DFT results

| formula | symmetry | system | method | surface energy [J/m²] |
|---|---|---|---|---|
| O3PrSc | Pnma | (001) facet | r2SCAN | 1.46 |